First-principles data

Crystal  Space group  Theory  Result
YSbO4  P2/c, No. 13  a calculation of effective masses (r2SCAN on HSE06's structure, without spin-orbit coupling)  average effective mass of holes 3.38 m0; DOS effective mass of electrons mde 0.49 m0; electron effective mass in the lightest direction 0.45 m0; electron effective mass in the heaviest direction 0.60 m0; interband spacing to the next-higher band at the electron band edge 2.10 eV; DOS effective mass md* for holes 6.60 m0
silver scandium selenide (AgScSe2)  P-42_1m, No. 113  r2SCAN, averaged at 300 K  average effective mass of holes 0.51 m0